clean β-Ga2O3(010) surface, top Ga atom (originally bonded to 3 O) carrying 3 acnac (the surface has 3 H on its O atoms; acnac = 4-iminopent-2-en-2-olate), periodic surface cell, 1.37 nm² in area; r2SCAN+rVV10 (remark: a state may be metastable; crowded by its periodic images; the surface is metastable, as it has a lower form); Bader charge of the Ga atom 1.99 e; total Bader charge of the ligands -1.83 e; outward displacement of the Ga atom 2.16 Å; length of the Ga atom's shortest bond to the surface 1.96 Å; number of the Ga atom's remaining bonds to the surface 1